First-principles data

Task: estimate the HSE result for neutral magnesium on the palladium site in Ag2PdMg4 (R-3m) (28-atom cell).
Answer: density of states within about 0.4 eV of the Fermi energy 0.279 states/eV per atom